First-principles data

the gas-phase ligand exchange Pt(MeCp)(CH3)3 + AlI3 → Pt(MeCp)(CH3)2I + Al(CH3)I2 by r²SCAN-D4//ωB97X-D3(BJ) (remark: not checked against measurements) -> reaction enthalpy at 298 K 14.7 kJ/mol
gas-phase reaction HfMe4 + H2S → HfMe3(SH) + CH4 by PBE0-D3(BJ) (remark: not checked against measurements; a structure keeps a stray imaginary mode) -> reaction enthalpy at 298 K -140.6 kJ/mol, reaction entropy at 298 K and 1 bar 9 J/(mol K)
the gas-phase reaction CH3CHCHN(CH3)CH3 → CH3N(CH3)CHCHCH2 + H by r²SCAN-D4//PBE0-D3(BJ) (remark: not checked against measurements) -> reaction enthalpy at 298 K 328.8 kJ/mol
gas-phase reaction SiCl3(NiPr2) → SiHCl3 + iPrN=CMe2 by ωB97M(2)//PBE0-D3(BJ) (remark: not checked against measurements) -> reaction enthalpy at 298 K 140.1 kJ/mol
gas-phase reaction GaMe2(NHEt) → GaMe2(NH2) + C2H4 by ωB97M-V//PBE0-D3(BJ) (remark: not checked against measurements) -> reaction enthalpy at 298 K 64.6 kJ/mol, Gibbs energy of reaction at 298 K and 1 bar 18 kJ/mol, Gibbs energy of reaction at 500 K and 1 bar -15 kJ/mol, Gibbs energy of reaction at 700 K and 1 bar -48 kJ/mol
gas-phase reaction Si(vinyl)(NMe2)3 → SiH(NMe2)3 + C2H2 by PBE0-D3(BJ) (remark: not checked against measurements) -> reaction enthalpy at 298 K 203.7 kJ/mol, reaction entropy at 298 K and 1 bar 144 J/(mol K)
protolytic elimination of HCl from InCl₃ + CH₃OH to form In(CH₃O)Cl₂ in the gas phase by PW6B95-D3(BJ)//ωB97X-D3(BJ) -> reaction enthalpy at 298 K 83.1 kJ/mol
gas-phase reaction NbH3Cp2 → NbH2Cp2 + H by CCSD(T)//PBE0-D3(BJ) (remark: not checked against measurements) -> reaction enthalpy at 298 K 260.7 kJ/mol
gas-phase addition of HCl to CrO₂Cl₂ to form CrO(OH)Cl₃ by CCSD(T)//ωB97X-D3(BJ) (remark: not checked against measurements; a large T1 diagnostic) -> reaction enthalpy at 298 K 103.8 kJ/mol
gas-phase reaction Al(N(CH3)2)2(acac) → Al(CH3C(O)CHC(CH2)O)(N(CH3)2) + HN(CH3)2, acac: acetylacetonate by r²SCAN-D4//PBE0-D3(BJ) (remark: not checked against measurements) -> reaction enthalpy at 298 K 189.3 kJ/mol
gas-phase reaction Hf(vinyl)(NMe2)3 → HfH(NMe2)3 + C2H2 by ωB97M-V//PBE0-D3(BJ) (remark: not checked against measurements) -> reaction enthalpy at 298 K 179.3 kJ/mol, Gibbs energy of reaction at 298 K and 1 bar 140 kJ/mol, Gibbs energy of reaction at 500 K and 1 bar 111 kJ/mol, Gibbs energy of reaction at 700 K and 1 bar 81 kJ/mol
gas-phase addition of H₂O to MoOCl₃ to form Mo(OH)₂Cl₃ by CCSD(T)//ωB97X-D3(BJ) (remark: not checked against measurements) -> reaction enthalpy at 298 K 21.3 kJ/mol
gas-phase reaction Si(iBu)F3 → SiHF3 + Me2C=CH2 by CCSD(T)//PBE0-D3(BJ) (remark: not checked against measurements) -> reaction enthalpy at 298 K 118.9 kJ/mol
exchange reaction AlF₃(g) + Al(CH₃)₃(g) → Al(CH₃)F₂(g) + Al(CH₃)₂F(g) by PBE0-D3(BJ)//ωB97X-D3(BJ) (remark: not checked against measurements) -> reaction enthalpy at 298 K -39.4 kJ/mol
gas-phase abstraction Cu(iPr-amd) + Cl → Cu(CH3CH(CH2)NC(CH3)NCH(CH3)CH3) + HCl, iPr-amd: N,N'-diisopropylacetamidinate by PW6B95-D3(BJ)//ωB97X-D3(BJ) (remark: the same calculation in ωB97M-V missed its lab check on transition metals' reaction enthalpies) -> reaction enthalpy at 298 K -43.9 kJ/mol
the gas-phase oxidative addition Ru(chd)(CO)2 + NH3 → RuH(NH2)(chd)(CO)2, chd: 1,3-cyclohexadiene by r²SCAN-D4//ωB97X-D3(BJ) (remark: the same calculation in ωB97M-V missed its lab check on transition metals' reaction enthalpies) -> reaction enthalpy at 298 K 5.7 kJ/mol
gas-phase reaction Al(EtCp)(CH3)2 → Al(EtCp) + C2H6 by r²SCAN-D4//PBE0-D3(BJ) (remark: not checked against measurements) -> reaction enthalpy at 298 K 69.3 kJ/mol
gas-phase reaction RuHI2 → RuI + HI by r²SCAN-D4//PBE0-D3(BJ) (remark: not checked against measurements; spin-orbit coupling is treated only roughly) -> reaction enthalpy at 298 K 248.4 kJ/mol
protolytic elimination of HF from MoOF₄ + N₂H₄ to form MoO(NH₂NH)F₃ in the gas phase by CCSD(T)//ωB97X-D3(BJ) (remark: the same calculation in ωB97M-V missed its lab check on transition metals' reaction enthalpies) -> reaction enthalpy at 298 K -21.9 kJ/mol
TaBr₅ + SiH₃ → TaBr₄ + SiH₃Br (abstraction, gas phase) by CCSD(T)//ωB97X-D3(BJ) (remark: the same calculation in ωB97M-V missed its lab check on transition metals' reaction enthalpies; strong spin-orbit coupling is left out) -> reaction enthalpy at 298 K -110.7 kJ/mol
gas-phase reaction Al(Me-amd)(C2H5)2 → Al(Me-amd)(C2H5)(CH2) + CH3, Me-amd: N,N'-dimethylacetamidinate by rev-vdW-DF2//PBE0-D3(BJ) (remark: not checked against measurements) -> reaction enthalpy at 298 K 346.4 kJ/mol
gas-phase reaction As(OtBu)3 → As(OH)(OtBu)2 + Me2C=CH2 by PBE0-D3(BJ) (remark: not checked against measurements) -> reaction enthalpy at 298 K 59.4 kJ/mol, reaction entropy at 298 K and 1 bar 198 J/(mol K)
gas-phase reaction S(NMe2)2 → SH(NMe2) + MeN=CH2 by ωB97M-V//PBE0-D3(BJ) (remark: not checked against measurements) -> reaction enthalpy at 298 K 60.6 kJ/mol, Gibbs energy of reaction at 298 K and 1 bar 8 kJ/mol, Gibbs energy of reaction at 500 K and 1 bar -29 kJ/mol, Gibbs energy of reaction at 700 K and 1 bar -66 kJ/mol
gas-phase reaction Si(CH3)3(N(C(CH3)(NCH(CH3)2))(CH(CH3)2)) → CH3CH(CH3)NC(CH3)NC(CH3)CH3 + SiH(CH3)3 by r²SCAN+rVV10//PBE0-D3(BJ) (remark: not checked against measurements) -> reaction enthalpy at 298 K 122.1 kJ/mol